{"formula": "MoSi2-type Zr₂Cu", "xc": "r2SCAN, from the optical spectrum", "ħω_p (Drude) [eV]": 3.89}